We ran HSE06+D3(BJ) on C20H12N4S4 (C2/c) (remark: doubtful: the cell isn't fully relaxed) and found that its K$_0$ is 11 GPa.

We ran r2SCAN-L on Si$_5$S$_6$ (C2/m, No. 12) and found that its density of electronic states g(E) within roughly 0.4 eV on either side of the Fermi level is 0.297 states/eV per atom.